Calculated properties

r²SCAN-D4//ωB97X-D3(BJ) gives the gas-phase dissociative ionization e⁻ + MoCl5(hmds) → MoCl5 + hmds⁺ (rearranged) + 2 e⁻ (hmds: bis(trimethylsilyl)amido) (remark: not checked against measurements) a 0 K thermochemical limit for the reaction of 7.19 eV. r²SCAN predicts that Ge dangling-bond defect of the Ge_2O≡Ge type near the interface of Al2O3 on Ge(001) (0.3 Å into the Ge from interface 2, the lower (001) face of Ge against Al2O3, total charge 0, reaction: Ge-H → bare Ge + H on a nearby anion) (remark: one path at one site in one model; the products have a lower arrangement; not checked against measurements) has an activation energy of the reverse reaction of 0.38 eV and a reaction energy, ΔE of 0.07 eV. r²SCAN+rVV10 gives a single S adatom on bare TiC(100) (remark: not checked against measurements) an adatom adsorption energy, E_ads = E(slab+atom) − E(slab) − E(atom) of -4.509 eV. r²SCAN gives Dy-doped wurtzite AlN with Dy on 25% of cation sites (zero pressure, single Al36Dy12N48 SQS realization, lowest switching path found with all atoms free to move independently, 48 f.u.) (remark: not checked against measurements) a polarisation switching barrier of 57.2 meV per formula unit. HSE06 (partly with r²SCAN force constants) + T-matrix and Boltzmann transport predicts that Ni on Ga's site in alpha-Ga2O3 (space group R-3c) (charge -1, 2 unpaired electrons, no free-carrier scattering, 1e20 defects/cm³) (remark: the same calculation in r2SCAN missed its lab check on dopants that give free carriers; leaves out scattering by the defect's spin or reorientation) has an average inverse relaxation time for phonon-defect scattering at 1.5 THz (mass term only) of 0.0064 ns⁻¹, an average inverse relaxation time for phonon-defect scattering at 2 THz (mass term only) of 0.022 ns⁻¹, an average inverse relaxation time for phonon-defect scattering at 3 THz (mass term only) of 0.16 ns⁻¹, an average inverse relaxation time for phonon-defect scattering at 4 THz (mass term only) of 1.0 ns⁻¹, an average inverse relaxation time for phonon-defect scattering at 6 THz (mass term only) of 2.7 ns⁻¹ and an average inverse relaxation time for phonon-defect scattering at 8 THz (mass term only) of 3.7 ns⁻¹. r²SCAN+rVV10 gives the band of the bend of OH bonded to two Hf (the higher in wavenumber of 2 such; 2 modes per cell) at the reacting site before the step O-H* + ZrCl4 → O-ZrCl3* + HCl on OH-covered monoclinic HfO2(-111) (2.3 terminal OH nm⁻², 2.3 bridging OH nm⁻²) (simulation cell of 1.3 nm²) (remark: not checked against measurements) an infrared intensity per cell for polarization perpendicular to the surface of 2.2 km/mol. binary-encounter-Bethe (BEB) theory on G0W0 levels//ωB97X-D3(BJ) predicts that gaseous CrCl4 (name: chromium tetrachloride) (remark: not checked against measurements) has a maximum total ionisation cross section by electron impact of 16.4 Å² and an electron ionization (EI) cross-section peak energy of 74 eV. r²SCAN+rVV10 gives an anatase TiO2/SnO2 (001) superlattice (2/1 cation monolayers per period, unstressed, I41/amd phase, axes as in the undistorted anatase cell, a ≤ b) (remark: not checked against measurements) an a-axis lattice constant of 3.824 Å, a unit-cell dimension b of 3.824 Å, a unit-cell dimension c of 9.948 Å and a V_f.u. of 36.37 Å³. r²SCAN+rVV10 predicts that the band of the antisymmetric N-H stretch of hydrogen-bonded NH2 bonded to Hf and Si (one mode per cell) at the reacting site after the step N-H* + HfCl4 → N-HfCl3* + HCl on β-Si3N4(0001) with 6.0 NH2/nm² and 6.0 NH/nm² (simulation cell of 1.5 nm²) (remark: not checked against measurements; the product may have lower forms) has an infrared intensity per cell for polarization perpendicular to the surface of 23 km/mol. rev-vdW-DF2 predicts that Ru(cymene)(chd)* → Ru(cyclo[C(CH(CH2)(CH3))CHCHC(CH3)CHCH])(chd)* + H* on Ru(10-15) with 5.9 CO/nm² preadsorbed (1.69 nm² cell, chd: 1,3-cyclohexadiene, cymene: p-cymene) has a d_TS(C-H), breaking bond of 1.57 Å, an absolute value of the transition-state imaginary frequency, frozen slab of 869 cm⁻¹, a net QTAIM charge on the adsorbate in the transition state of -0.24 e and a ZPE correction to the forward barrier of -0.11 eV. HSE06 on r²SCAN+rVV10 geometries gives Hf0.75Zr0.25O2 in the tetragonal P42/nmc phase with 3.12% silicon substitution on the cation sublattice (fully relaxed, single Hf23Zr8SiO64 SQS) (remark: not checked against measurements; the tetragonal cell is distorted, and is tetragonal only on average) a top of the occupied states relative to that of the polar Pca2_1 phase, anion-aligned of -0.07 eV and a conduction band minimum relative to that of the polar Pca21 phase (aligned at the anions) of -0.04 eV. one-shot HSE06 on r²SCAN+rVV10 orbitals and geometries predicts that a free-standing (011) slab of polar orthorhombic (Pca21) Hf0.5Zr0.5O2 with 8 cation layers (1:1 replacement of O with NH on both faces, 3 per face per 37 Å² cell, Hf and Zr occupying alternate planes, polar along c) (remark: not checked against measurements; includes the effect of the field from its faces' net charge; the bare film is only metastable; it may have no barrier to the lower form; only metastable) has a reaction energy relative to the bare film per O replaced by NH, with NH3 consumed and H2O released (negative if favorable) of 0.939 eV.